Simulation summary

Task: estimate the HSE06 result for Yb6O6SeS2 (No. 162).
Answer: calculated density 9.102 g cm⁻³, avg. NN distance rNN 2.325 Å, lattice parameter a 6.418 Å, c 6.532 Å, mean Se–neighbor distance (6 nearest neighbors) 2.859 Å and mean S–neighbor distance (6 nearest neighbors) 2.840 Å

Task: estimate the r2SCAN result for tungsten(VI) sulfide (WS3) (No. 191).
Answer: calculated density 4.216 g cm⁻³, avg. NN distance rNN 2.334 Å, lattice parameter a 9.062 Å, c 4.652 Å and mean S–neighbor distance (2 nearest neighbors) 2.337 Å